Task: estimate the r2SCAN result for Y2GeS (space group I-42d).
Answer: formation energy per atom -1.21 eV per atom

Task: estimate the MACE-MPA-0 (machine-learned potential) result for HfSc2B6 (space group P6/mmm).
Answer: V/N 10.0 Å³/atom

Task: estimate the HSE06+D3(BJ) result for WTiS3Te (space group P3m1).
Answer: calculated band gap 0.00 eV

Task: estimate the PBEsol result for In5As3O3 (space group Pmm2).
Answer: calculated band gap 0.00 eV

Task: estimate the GFN1-xTB (tight binding) result for cubic spinel ZnGa2O4 (+1.5% uniaxial strain along [110]).
Answer: lowest optical-branch frequency at the BZ center (negative for an imaginary mode) 60.58 cm^-1

Q: What does r2SCAN give for Cs3KTe2 (space group P-4m2)?
A: The lowest optical-branch frequency at the BZ center (negative for an imaginary mode) is 34.43 cm^-1.

Q: What does PET-OMat-S (machine-learned potential) give for SrPdIn (space group C2/m)?
A: The formation energy per atom is -0.62 eV per atom.

Task: estimate the PBEsol result for PdNiGe (space group P4/nmm) (+1% uniaxial strain along [001]).
Answer: bulk resistivity at room temperature 12.3 μΩ·cm